According to r2SCAN+U, Pa4MnO10 (I4/m) has a B_0 of 196 GPa.
At the r2SCAN+rVV10 level, Cu7Te4 (P-3m1) shows a B_0 of 57 GPa.
According to r2SCAN, ordered Hf0.75Zr0.25O2 (P1) has a B_0 of 218 GPa.
According to r2SCAN, Ru4Cu3SrO12 (Im-3) has a B_0 of 234 GPa.
At the r2SCAN level, Ag5Sc4La (P4/mmm) shows a B_0 of 80 GPa.
According to r2SCAN, LaAs2 (lanthanum diarsenide) (P2_1/c) has a B_0 of 65 GPa.
At the r2SCAN level, Ni2Ta4C (Fd-3m) shows a B_0 of 244 GPa.
According to r2SCAN, ordered Mg0.5Zn0.5Te (P-4m2) has a B_0 of 43 GPa.
At the r2SCAN level, ZrCu4Te4 (P-43m) shows a B_0 of 60 GPa.
According to r2SCAN+rVV10, ZnCu2SiSeS3 (Cm) has a B_0 of 87 GPa.
According to r2SCAN+rVV10, BaCs2Br4 (I-42d) has a B_0 of 21 GPa.
At the r2SCAN level, AlPd2La2 (C2/c) shows a B_0 of 80 GPa.
According to r2SCAN, Ag2Mg2Li (Cmcm) has a B_0 of 56 GPa.
At the r2SCAN level, ZnMg2SeS2 (Cmc2_1) shows a B_0 of 61 GPa.
At the r2SCAN+rVV10 level, NdBr2Cl (Pm) shows a B_0 of 38 GPa.
At the r2SCAN level, Re4PrSi2 (Cmmm) shows a B_0 of 177 GPa.